Q: What does r2SCAN-D4//ωB97X-D3(BJ) give for BaH2 → BaH + H (gas phase) (remark: not checked against measurements)?
A: The D_0 is 2.41 eV.

Q: What does ωB97M-V//ωB97X-D3(BJ) give for the gas-phase dissociation Zr(MeCp)2Me(OMe) → Zr(MeCp)2(OMe) + CH3 (remark: not checked against measurements)?
A: The D_0 is 2.55 eV.

Q: What does B2GP-PLYP-D3(BJ)//ωB97X-D3(BJ) give for the gas-phase dissociation GeH2(OMe)2 → GeH2(OMe) + OCH3 (remark: not checked against measurements)?
A: The D_0 is 3.93 eV.

Q: What does CCSD(T)//ωB97X-D3(BJ) give for the gas-phase dissociation SiHMe2 → SiHMe + CH3 (remark: not checked against measurements)?
A: The D_0 is 2.69 eV.